Calculated properties

1. Pd4Ni2Si7Ge (Cm): r2SCAN meta-GGA (remark: doubtful: the cells may differ in a second way, such as a distortion that only some of them made, so their differences needn't come from the stated change) mixing energy relative to Pd2NiGe4 and Pd2NiSi4 in the R-3m structure 3.326 meV per atom